DFT results

half-Heusler ZnNiSb; DFT-PBEsol (remark: not checked against measurements); squared intraband plasma frequency in energy units, ħ²ω_p²: 45.2 eV²